Computed values

trigonal Al5InAs3P3 [No. 156] / PBEsol (remark: doubtful) / average ε∞: 9.504 / isotropically averaged refractive index n(λ → ∞): 3.083
orthorhombic HgSr2AsSb [No. 36], -0.5% (001) biaxial strain / HSE06 / length of lattice vector a: 4.585 Å / length of lattice vector b: 16.91 Å / c-axis lattice parameter: 8.027 Å / mass per unit volume: 6.111 g/cm³ / avg. NN distance rNN: 2.930 Å / shortest Hg–X distance (X in the first shell): 2.747 Å
cubic Sr6N2BiP [No. 225] / PET-OMAD-S+D3(BJ) (machine-learned potential) / G_Hill: 47.82 GPa / polycrystalline Young's modulus (Hill): 109.3 GPa / second-order elastic constant C11: 128.7 GPa / second-order elastic constant C12: 12.12 GPa / second-order elastic constant C44: 41.87 GPa / Hill-averaged Poisson ratio: 0.143
triclinic C6H5BrN2 [No. 2], at a pressure of 4 GPa / LDA / calculated Eg: 1.7 eV
Si2CO6 [C2], +0.5% biaxial strain in the (001) plane / PBEsol / length of lattice vector a: 7.607 Å / length of lattice vector b: 4.866 Å / c-axis lattice parameter: 5.078 Å / mass per unit volume: 2.901 g/cm³ / avg. NN distance rNN: 1.488 Å / shortest C–X distance (X in the first shell): 1.389 Å
orthorhombic Zn3Cu2Pt3 [No. 71] / PBEsol / DOS near EF (about ±0.2 eV): 0.240 states/eV per atom
orthorhombic Sn2VTi5O2 [No. 38], at a pressure of 3 GPa / r2SCAN / length of lattice vector a: 8.157 Å / length of lattice vector b: 3.110 Å / c-axis lattice parameter: 11.37 Å / mass per unit volume: 6.445 g/cm³ / avg. NN distance rNN: 2.213 Å / shortest O–X distance (X in the first shell): 2.056 Å
orthorhombic Si2CN4 [No. 41], uniaxially strained by +1% along [010] / WC / CBM effective mass: 0.92 m_e
hexagonal AuCr4GeC2 [No. 187] / SevenNet-0 (machine-learned potential) / G_Hill: 65.63 GPa / polycrystalline Young's modulus (Hill): 178.2 GPa / second-order elastic constant C11: 298.9 GPa / second-order elastic constant C12: 188.0 GPa / second-order elastic constant C13: 145.3 GPa / second-order elastic constant C33: 322.4 GPa
trigonal Sn3Hf2S4Se6 [No. 156], +1.5% (0001) biaxial strain / PET-OMat-S+D3(BJ) (machine-learned potential) / strain-induced change in total energy: 4.246 meV atom⁻¹ / avg. in-plane stress (+ = tension): 1.857 GPa
tetragonal Ru2GdKO6 [No. 123] / LAK (remark: doubtful) / largest atomic spin magnetic moment: 6.715 μ_B
rhombohedral In4NAs2Sb [No. 160], uniaxial [0001] strain of -3%, laterally clamped / r2SCAN / DOS near EF (about ±0.2 eV): 0.108 states/eV per atom / strain-induced change in total energy: 9.612 meV atom⁻¹ / longitudinal stress in uniaxial tension (+) or compression (−): -3.767 GPa